DFT results

We ran PBE0 on Zr3Al in Pm-3m and found that its spin contribution to the Zr magnetic moment is 0.00 μB. We ran B3LYP on tetragonal CoZr₂ in No. 140 and found that its spin contribution to the Zr magnetic moment is 0.00 μB and its spin contribution to the Co magnetic moment is 1.45 μB. When B2 CoZr in No. 221 is calculated with BLYP, the spin contribution to the Zr magnetic moment is 0.05 μB and the spin contribution to the Co magnetic moment is 1.06 μB. We ran rVV10 on cubic Laves phase Zn₂Zr and found that its spin contribution to the Zr magnetic moment is 0.49 μB.